Calculated properties

Crystal, Symmetry, System, Method, "Distance from the In atom to its nearest neighbour, O (charge +1) [Å]", Displacement of the In atom from the lattice site (charge +1) [Å], "Distance from the In atom to its nearest neighbour, O (charge 0) [Å]", Displacement of the In atom from the lattice site (charge 0) [Å], "Distance from the In atom to its nearest neighbour, O (charge -1) [Å]", Displacement of the In atom from the lattice site (charge -1) [Å]
o-hafnium oxide, "Pca2_1, #29", indium-on-hafnium substitution, DFT-r2SCAN, 2.03, 0.28, 2.13, 0.09, 2.08, 0.05